Crystal  Space group  Case  Theory  Remark  Signed birefringence (nε − nω)  observed
SnSiC₂  P4̄m2, No. 115  -  DFT-PBE  doubtful  0.044  -
vacancy-ordered double perovskite Rb2PdCl6  Fm-3m  -  DFT (LDA)  -  0.000  -
GaP  F-43m  on the lattice of GaAs  DFT-PBE  -  0.000  -
magnesium zinc oxide (Mg₂ZnO₃)  P3̄m1, No. 164  -2.4% axial strain in the [0001] direction  DFT-PBE  doubtful  -0.034  -
LaAuO2  R-3m  at 10 GPa  DFT-PBEsol  doubtful  -0.095  -
PbSb2O6-type SrSb2O6  P-31m  -  DFT-PBE  doubtful  -0.195  -
scandium indium nitride (ScInN₂)  R3̄m, No. 166  biaxially strained by -0.8% in the (0001) plane  DFT-PBEsol  doubtful  -0.058  -
hawleyite (CdS)  -  under 8 GPa  DFT-PBEsol  -  0.000  CdS (P63mc) at ambient pressure: size of the birefringence 0.017 (single crystal, at 1400 nm)
Zn4TeSe3  P-43m  at 8 GPa  DFT (LDA)  -  0.000  -
CaHCl  P4/nmm, No. 129  -  DFT-PBE  doubtful  -0.073  -
vacancy-ordered double perovskite K₂PtBr₆  -  -  DFT (LDA)  -  0.000  -